| compound | symmetry | method | energy of formation [eV per atom] |
|---|---|---|---|
| ordered Hg0.2Cd0.8Te | R3m | HSE06+D3 | -0.41 |